Calculated properties

With r2SCAN+rVV10, we obtain for the reaction C2H5S* → C2H4 + SH* at a full inhibitor layer of ethanethiol (bound by EtSH → C2H5S* + ½ H2; 5.9 per nm²) on clean (110) facet of Mo (1.54 nm² periodic slab model) a product-state length of the newly formed H–S bond of 1.39 angstrom.